Calculated properties

crystal; space group; case; theory; remark; result
LaScSi2O7; C2, no. 5; -1% biaxial strain in the (001) plane; PET-MAD-S 1.6 (machine-learned potential); -; average volume per atom 12.6 Å³ per atom
ZrHfO4; P-4m2; +3.6% uniaxial strain along [110], other dimensions held; PBE; without LO-TO splitting; highest Γ-point phonon frequency 607 cm^-1
germanium monosulfide; -; two-dimensional (2D) nanosheet; LDA; -; directionally averaged hole effective mass (harmonic mean) 0.181 mₑ
Pb3SeTe2; P-3m1; at 2 GPa; r²SCAN; -; calculated Eg^dir 0.888 eV
BiSbTe3; Immm; -; PET-OMAD-S (machine-learned potential); -; lowest zone-center optical phonon frequency (negative if imaginary) 13.26 cm^-1
Mo2S3Te; P3m1; -; HSEsol; -; calculated Eg^dir 1.374 eV
B5P2As2Sb; I-4m2, no. 119; -; GFN1-xTB (tight binding); without LO-TO splitting; highest Γ-point phonon frequency 755 cm^-1
CsCl-type RhMg; Pm-3m; -; PBEsol+SOC; -; avg. Fermi velocity vF 5.218 10⁵ m/s
MgC2; I4/mmm; -; PBE; -; average volume per atom 12.5 Å³ per atom
MgZn3O4; Cm, no. 8; -4.5% biaxial strain in the (100) plane, other dimensions held; rigid-ion Morse (force field); -; "E_strained − E_unstrained 56.21 meV/atom; mean in-plane stress σ∥ (positive = tensile) -18.97 GPa"
GeSn2C3; P3m1; at 4 GPa; rev-vdW-DF2; -; density of states within about 0.2 eV of the Fermi energy 0.251 states/eV per atom
Fe3PtNi3; R3m, no. 160; +1.2% biaxial strain in the (0001) plane; PET-OMat-S (machine-learned potential); -; average volume per atom 12.3 Å³ per atom